DFT results

CuGeSiO5 (space group P2_1/c)
functional: r2SCAN+U+rVV10
largest atomic moment: 0.74 μB
magnetisation: 0.00 T
lead of parallel spins over the best other order: -12 meV per magnetic atom

tungsten disulfide (space group P6_3/mmc), substitutional bromine on the sulfur site
functional: the study of a defect in HSE06 (in r2SCAN+rVV10's lattice)
Br's donor level below the conduction-band bottom, by HSE06: 0.46 eV
defect's deepest level by HSE06, from the nearer band edge: 0.46 eV

Ag2HgGeSe2S2 (space group C2)
functional: HSE06
calculated least direct gap: 1.08 eV
calculated band gap with spin-orbit coupling: 1.04 eV

(11-20) cadmium orthosilicate surface (space group R-3)
functional: r2SCAN+rVV10
surface energy: 0.95 J/m²

Cu16Se3S5 (space group Pm)
functional: PET-MAD corrected by r2SCAN, by classical dynamics
activation energy of Cu's diffusion in the perfect crystal, in dynamics under a potential corrected by DFT: 0.19 eV
log tracer diffusion coefficient of Cu (or its upper limit) at 600 K in the perfect crystal: -4.98 log₁₀ of cm²/s
log10 of Cu's ionic conductivity (or its upper limit) at 600 K in the perfect crystal, in dynamics under a potential corrected by DFT: 0.25 S/cm

langasite-type strontium gallium germanate
functional: r2SCAN
hole self-trapping energy: 0.89 eV
depth of the self-trapped hole's level: 2.15 eV

SrMn(PO4)2 (space group C2/m)
functional: r2SCAN+U
volume: 12.2 Å³ per atom

Nb11N14 (space group P31)
functional: r2SCAN
magnetic moment: 0.00 μB per atom

gallium nitride (space group P6_3/mmc)
functional: r2SCAN
shear modulus: 93 GPa
Young's modulus: 234 GPa
experiment: GaN (P63mc): shear modulus = 118 GPa, Young's modulus = 290 GPa

(112) Ti2GaAl4Ge surface (space group C2/m)
functional: PBEsol
surface energy: 1.51 J/m²

(010) CrSn6Ge6Te13 surface (space group P1)
functional: r2SCAN
surface energy: 0.24 J/m²

(115) CsNaSiAs2 surface (space group Fddd)
functional: r2SCAN
surface energy: 0.29 J/m²

(10-4) Pb2InTe2Br surface (space group P2_1/m)
functional: r2SCAN+rVV10
remark: perhaps lowered by a distortion
surface energy: 0.30 J/m²

AcNiZn (space group Pnma)
functional: r2SCAN
shear modulus: 19 GPa
Young's modulus: 51 GPa

HfMo2N4 (space group Pnnm), (110) surface
functional: r2SCAN
work function: 4.53 eV

K2Ba3F8 (space group P-3m1)
functional: HSE06
calculated least direct gap: 7.68 eV

KTmZrSe4 (space group P-1)
functional: G0W0 with the Bethe-Salpeter equation (from r2SCAN)
remark: 4f levels left out
calculated optical gap by G0W0 and the Bethe-Salpeter equation: 2.28 eV
energy of the lowest direct exciton by G0W0 and the Bethe-Salpeter equation: 2.28 eV
calculated binding energy of the exciton that the optical gap counts: 0.27 eV

MgTiPt2 (space group Pmmn)
functional: r2SCAN
shear modulus: 57 GPa
Young's modulus: 155 GPa

TiMnFe4Si2 (space group P4/mmm)
functional: r2SCAN
magnetic moment: 0.00 μB per atom

BaHo3O11H12F (space group Pm)
functional: a learned potential, on a structure that the potential relaxed and DFT didn't
volume by a learned potential, on a structure that it relaxed and DFT didn't: 9.31 Å³ per atom
formation energy by a learned potential, on a structure that it relaxed and DFT didn't: -2.078 eV per atom
energy above rivals by a learned potential, on a structure that it relaxed and DFT didn't: 74 meV per atom

(211) dysprosium oxyfluoride surface (space group F-43m)
functional: r2SCAN
surface energy: 1.29 J/m²

Rb6Mg5Br2Cl14 (space group I4mm)
functional: HSE06
calculated band gap: 4.98 eV

(101) mercuric fluoride surface (space group P4_2/mnm)
functional: r2SCAN+rVV10
semilocal ionisation energy: 7.84 eV
semilocal electron affinity: 6.33 eV

NiV2O4 (space group Imma)
functional: r2SCAN
largest atomic moment: 1.57 μB
magnetisation: 0.00 T
lead of parallel spins over the best other order: -45.7 meV per magnetic atom